Computed values

Calculations on MoSc$_2$ (C2/m, #12) with r²SCAN yield a Sc 3d projected DOS at the Fermi level (states/eV per Sc atom) of 0.73 and a Mo 4d projected DOS at the Fermi level (states/eV per Mo atom) of 0.61.

Calculations on Rh$_2$La$_3$Ge$_4$ (C2/m, #12) with r²SCAN yield a La 5d projected DOS at the Fermi level (states/eV per La atom) of 0.64, a La 4f projected DOS at the Fermi level (states/eV per La atom) of 0.082, a Rh 4d projected DOS at the Fermi level (states/eV per Rh atom) of 0.51, a Ge 4s projected DOS at the Fermi level (states/eV per Ge atom) of 0.025 and a Ge 4p projected DOS at the Fermi level (states/eV per Ge atom) of 0.44.

With r²SCAN, we obtain for IrZr$_3$C (Cmcm, #63) a Zr 4d projected DOS at the Fermi level (states/eV per Zr atom) of 0.88, an Ir 5d projected DOS at the Fermi level (states/eV per Ir atom) of 0.45 and a C 2p projected DOS at the Fermi level (states/eV per C atom) of 0.15.

With r²SCAN, we obtain for Sn$_2$La$_6$Si (Amm2, #38) a La 5d projected DOS at the Fermi level (states/eV per La atom) of 0.79, a La 4f projected DOS at the Fermi level (states/eV per La atom) of 0.082, a Sn 5s projected DOS at the Fermi level (states/eV per Sn atom) of 0.007, a Sn 5p projected DOS at the Fermi level (states/eV per Sn atom) of 0.21 and a Si 3p projected DOS at the Fermi level (states/eV per Si atom) of 0.21.

With r²SCAN, we obtain for In$_3$Zr$_5$ (Cmmm, #65) a Zr 4d projected DOS at the Fermi level (states/eV per Zr atom) of 0.99, an In 5s projected DOS at the Fermi level (states/eV per In atom) of 0.018 and an In 5p projected DOS at the Fermi level (states/eV per In atom) of 0.24.

With r²SCAN, we obtain for MoV$_5$Ge$_2$ (P-4m2, #115) a V 3d projected DOS at the Fermi level (states/eV per V atom) of 1.49, a Mo 4d projected DOS at the Fermi level (states/eV per Mo atom) of 0.61, a Ge 4s projected DOS at the Fermi level (states/eV per Ge atom) of 0.015 and a Ge 4p projected DOS at the Fermi level (states/eV per Ge atom) of 0.16.

With r²SCAN, we obtain for Ag$_2$Ba$_4$O (P2$_1$/m, #11) a Ba 5d projected DOS at the Fermi level (states/eV per Ba atom) of 0.57, an Ag 4d projected DOS at the Fermi level (states/eV per Ag atom) of 0.013 and an O 2p projected DOS at the Fermi level (states/eV per O atom) of 0.045.

With r²SCAN, we obtain for GaIn$_5$Ag (C2/c, #15) an Ag 4d projected DOS at the Fermi level (states/eV per Ag atom) of 0.053, an In 5s projected DOS at the Fermi level (states/eV per In atom) of 0.12, an In 5p projected DOS at the Fermi level (states/eV per In atom) of 0.34, a Ga 4s projected DOS at the Fermi level (states/eV per Ga atom) of 0.11 and a Ga 4p projected DOS at the Fermi level (states/eV per Ga atom) of 0.32.

Calculations on K6Co3Br14 (P3) with r²SCAN+U+rVV10 yield a Co 3d projected DOS at the Fermi level (states/eV per Co atom) of 0.73 and a Br 4p projected DOS at the Fermi level (states/eV per Br atom) of 0.67.

Calculations on CoTi$_3$Zr$_3$As$_2$ (P-62m, #189) with r²SCAN yield a Zr 4d projected DOS at the Fermi level (states/eV per Zr atom) of 0.88, a Ti 3d projected DOS at the Fermi level (states/eV per Ti atom) of 1.48, a Co 3d projected DOS at the Fermi level (states/eV per Co atom) of 1.05, an As 4s projected DOS at the Fermi level (states/eV per As atom) of 0.008 and an As 4p projected DOS at the Fermi level (states/eV per As atom) of 0.065.

Calculations on BiAu$_5$Ca$_6$ (Cmmm, #65) with r²SCAN yield a Ca 3d projected DOS at the Fermi level (states/eV per Ca atom) of 0.46, an Au 5d projected DOS at the Fermi level (states/eV per Au atom) of 0.037, a Bi 6s projected DOS at the Fermi level (states/eV per Bi atom) of 0.023 and a Bi 6p projected DOS at the Fermi level (states/eV per Bi atom) of 0.19.

With r²SCAN, we obtain for Ru$_3$Sc$_7$ (C2/m, #12) a Sc 3d projected DOS at the Fermi level (states/eV per Sc atom) of 0.77 and a Ru 4d projected DOS at the Fermi level (states/eV per Ru atom) of 0.34.

Calculations on In$_5$Ir$_2$Sr (Immm, #71) with r²SCAN yield a Sr 4d projected DOS at the Fermi level (states/eV per Sr atom) of 0.30, an Ir 5d projected DOS at the Fermi level (states/eV per Ir atom) of 0.59, an In 5s projected DOS at the Fermi level (states/eV per In atom) of 0.043 and an In 5p projected DOS at the Fermi level (states/eV per In atom) of 0.35.

With r²SCAN, we obtain for Lu6Ni2Ga (Immm) a Lu 5d projected DOS at the Fermi level (states/eV per Lu atom) of 0.71, a Lu 4f projected DOS at the Fermi level (states/eV per Lu atom) of 0.002, a Ni 3d projected DOS at the Fermi level (states/eV per Ni atom) of 0.36, a Ga 4s projected DOS at the Fermi level (states/eV per Ga atom) of 0.022 and a Ga 4p projected DOS at the Fermi level (states/eV per Ga atom) of 0.24.

With r²SCAN, we obtain for Ti$_2$PaNa$_2$S$_6$ (C2/m, #12) a Pa 6d projected DOS at the Fermi level (states/eV per Pa atom) of 0.042, a Pa 5f projected DOS at the Fermi level (states/eV per Pa atom) of 0.52, a Ti 3d projected DOS at the Fermi level (states/eV per Ti atom) of 0.75 and a S 3p projected DOS at the Fermi level (states/eV per S atom) of 0.042.

Calculations on Rh$_5$MoTi$_6$ (Cmmm, #65) with r²SCAN yield a Ti 3d projected DOS at the Fermi level (states/eV per Ti atom) of 0.95, a Mo 4d projected DOS at the Fermi level (states/eV per Mo atom) of 0.26 and a Rh 4d projected DOS at the Fermi level (states/eV per Rh atom) of 0.73.

With r²SCAN, we obtain for Al$_7$Ga$_2$W$_2$ (C2/m, #12) a W 5d projected DOS at the Fermi level (states/eV per W atom) of 0.59, a Ga 4s projected DOS at the Fermi level (states/eV per Ga atom) of 0.024, a Ga 4p projected DOS at the Fermi level (states/eV per Ga atom) of 0.22 and an Al 3p projected DOS at the Fermi level (states/eV per Al atom) of 0.13.

With r²SCAN, we obtain for Al$_6$GaRu$_5$ (Immm, #71) a Ru 4d projected DOS at the Fermi level (states/eV per Ru atom) of 0.21, a Ga 4s projected DOS at the Fermi level (states/eV per Ga atom) of 0.017, a Ga 4p projected DOS at the Fermi level (states/eV per Ga atom) of 0.17 and an Al 3p projected DOS at the Fermi level (states/eV per Al atom) of 0.063.

With r²SCAN, we obtain for CrFeAl2 (Fm-3m) a Cr 3d projected DOS at the Fermi level (states/eV per Cr atom) of 0.24, a Fe 3d projected DOS at the Fermi level (states/eV per Fe atom) of 1.07 and an Al 3p projected DOS at the Fermi level (states/eV per Al atom) of 0.15.

Calculations on Ti$_2$HfS (Cmcm, #63) with r²SCAN yield a Hf 5d projected DOS at the Fermi level (states/eV per Hf atom) of 0.43, a Ti 3d projected DOS at the Fermi level (states/eV per Ti atom) of 0.86 and a S 3p projected DOS at the Fermi level (states/eV per S atom) of 0.025.

Calculations on Al$_2$ZnMo (I4/mmm, #139) with r²SCAN yield a Mo 4d projected DOS at the Fermi level (states/eV per Mo atom) of 0.19, a Zn 3d projected DOS at the Fermi level (states/eV per Zn atom) of 0.007 and an Al 3p projected DOS at the Fermi level (states/eV per Al atom) of 0.032.

Calculations on AlAg$_3$Y$_6$ (P2$_1$/m, #11) with r²SCAN yield an Y 4d projected DOS at the Fermi level (states/eV per Y atom) of 0.92, an Ag 4d projected DOS at the Fermi level (states/eV per Ag atom) of 0.052 and an Al 3p projected DOS at the Fermi level (states/eV per Al atom) of 0.30.

With r²SCAN, we obtain for Ga$_2$Pd$_8$Si (C2/m, #12) a Pd 4d projected DOS at the Fermi level (states/eV per Pd atom) of 0.23, a Ga 4s projected DOS at the Fermi level (states/eV per Ga atom) of 0.079, a Ga 4p projected DOS at the Fermi level (states/eV per Ga atom) of 0.33 and a Si 3p projected DOS at the Fermi level (states/eV per Si atom) of 0.35.

Calculations on HfMgY$_2$ (P4/mmm, #123) with r²SCAN yield an Y 4d projected DOS at the Fermi level (states/eV per Y atom) of 0.57 and a Hf 5d projected DOS at the Fermi level (states/eV per Hf atom) of 0.42.